DFT results

GGA-PBEsol gives a neutral Ni vacancy (V_Ni) in NbNiCuAl [F-43m] (supercell size: 32 atoms, reference: pure elements) a formation energy of 1.65 eV.

TM predicts that substitutional Mn on the Fe site (Mn_Fe) in Zr3FeSi3 [C2/m] (sublattice concentration 1/6) has a density of states within about 0.4 eV of the Fermi level of 0.535 states/eV per atom.

HSE predicts that the neutral B interstitial (B_i) in TaWSi4 [C2/m] (supercell size: 36 atoms, reference: pure elements) (remark: doubtful: it includes the strain energy of another functional's geometry) has a formation energy of 0.63 eV.

HSE gives substitutional Al on the Zn site (Al_Zn) (site 2 of 4) in Hg2Zn4S3Se3 [P1] (sublattice concentration 1/8) (remark: doubtful: it includes the strain energy of another functional's geometry) a substitution energy of 0.82 eV.

vdW-DF2 gives neutral antisite B on the Al sublattice (B_Al) in Ga3Al2B3P8 [P222] (supercell size: 32 atoms, reference: pure elements) (remark: doubtful: it includes the strain energy of another functional's geometry) a formation energy of 0.75 eV.

TASK predicts that the GaAlAsSb (010) surface [Pmc2_1] (thickness t = 7.2 Å) has an electron affinity of 3.66 eV.

HSE predicts that Si substituting for Ga in In3Ga2AlAs6 [Pmm2] (1 in 4) (remark: doubtful: the cell isn't fully relaxed) has a substitution energy of 1.68 eV.

HSE gives LaIr3Pt2 [P6/mmm] a density of states within about 0.4 eV of the Fermi level of 0.548 states/eV per atom.